Simulation summary

Task: estimate the r²SCAN result for Sc2Rh in I4/mcm.
Answer: heat of formation -0.71 eV per atom

Q: What does r²SCAN+rVV10 give for B1 caesium hydride (non-spin-polarized)?
A: The heat of formation is -0.29 eV per atom.
Measurements on CsH (Fm-3m) find a formation enthalpy of -54.18 kJ/mol (298 K).

Q: What does r²SCAN give for EuPdSb in Pnma?
A: The heat of formation is -1.07 eV per atom.

Q: What does r²SCAN give for Pd2CuGa in Fm-3m?
A: The heat of formation is -0.48 eV per atom.

Q: What does r²SCAN give for CeIr5Si2 in Immm?
A: The heat of formation is -0.77 eV per atom.

Task: estimate the optB86b-vdW result for PNH3I3 in Cm.
Answer: heat of formation -0.21 eV per atom

Q: What does PBEsol give for Ti5ZnSb3 in P63/mcm?
A: The heat of formation is -0.59 eV per atom.

Task: estimate the r²SCAN result for TiFeP in P-62m.
Answer: heat of formation -1.00 eV per atom

Task: estimate the r²SCAN+rVV10 result for PbTaO4 in C2/c.
Answer: heat of formation -2.33 eV per atom

Task: estimate the r²SCAN result for manganous ferrite in Cm.
Answer: heat of formation -1.78 eV per atom
Experimentally, MnFe2O4 (spinel, Fd-3m) has a formation enthalpy of -293.5 kcal/mol, or -1.818 eV/atom (298 K, galvanic cell EMF).

Task: estimate the r²SCAN+rVV10 result for CdGa4Sb4S in R3m.
Answer: heat of formation -0.31 eV per atom

Task: estimate the r²SCAN+rVV10 result for spinel cadmium iron oxide.
Answer: heat of formation -1.56 eV per atom
In experiments on it, the formation enthalpy is -1069.8 kJ/mol, or -1.584 eV/atom.

Q: What does HSE06 give for Li2BaPbF6 in Fm-3m?
A: The heat of formation is -3.12 eV per atom.

Q: What does r²SCAN give for Si3KrO6 in R-3m?
A: The heat of formation is -2.67 eV per atom.

Q: What does r²SCAN+U give for olivine magnesium manganese orthosilicate?
A: The heat of formation is -2.85 eV per atom.

Task: estimate the r²SCAN result for CuCd2Mn3O8 in P-1.
Answer: heat of formation -1.66 eV per atom